DFT results

With LAK on r2SCAN geometries, we obtain for an In atom (neighbours O at 2.11, 2.12, 2.14, 2.23, 2.29 and 2.32 Å; nearest metal Ga at 3.07 Å; 5.43 Å from the defect) at an O vacancy (charge +1; the missing O was bonded to 3 In; nearest metals In at 2.1 Å, In at 2.3 Å, In at 2.4 Å, Ga at 3.6 Å and Zn at 3.7 Å) in low-density a-InGaZnO4 (ρ = 5.53 g/cm³) (remark: a learned potential made the glass; this form is never the stable one in HSE06) a spin-up minus spin-down s-electron count in the atomic PAW sphere of 0.004 electrons, an on-site p spin magnetisation within the PAW radius of 0.001 electrons and a d spin density integrated over the atom's PAW sphere of 0.001 electrons.